First-principles data

crystal	space group	case	functional	remark	result
orthorhombic Ba4B2ON4	Cmce	holes in the valence band	r2SCAN+SOC	-	max. power factor/τ (T = 300 K) 14 ×10¹⁰ W/(m K² s); max. power factor/τ (T = 600 K) 22 ×10¹⁰ W/(m K² s); max. power factor/τ (T = 900 K) 25 ×10¹⁰ W/(m K² s)
orthorhombic copper(II) sulphide	-	holes in the valence band	r2SCAN+SOC	The undoped crystal's own electrons and holes change the coefficient by 10 μV/K or more up to 10²¹ per cm³ at 300 K, up to 10²¹ at 600 K and up to 10²¹ at 900 K, and the second set's often at heavier doping and lower temperature too. Those values hang on the overlap, and on giving electrons and holes the same relaxation time. r2SCAN can close a real gap. HSE06 gives these bands no gap	max. power factor/τ (T = 300 K) 1.5 ×10¹⁰ W/(m K² s); max. power factor/τ (T = 600 K) 6.0 ×10¹⁰ W/(m K² s); max. power factor/τ (T = 900 K) 13 ×10¹⁰ W/(m K² s)
CaAg2O4	I41/a	electrons	HSE06+SOC	-	max. power factor/τ (T = 300 K) 5.7 ×10¹⁰ W/(m K² s); max. power factor/τ (T = 600 K) 14 ×10¹⁰ W/(m K² s); max. power factor/τ (T = 900 K) 21 ×10¹⁰ W/(m K² s)
orthorhombic Sr2CaMoO6	Pmmn	CB electrons	r2SCAN+SOC	-	largest ratio of power factor to scattering time at room temperature with a thermopower of at least 100 μV/K in magnitude 15 ×10¹⁰ W/(m K² s)